Computed values

Mg2Zn2SiGeO8 in Cm | PBE | mixing energy relative to MgZnGeO$_{4}$ and MgZnSiO$_{4}$ in the C2/m structure 0.602 meV atom⁻¹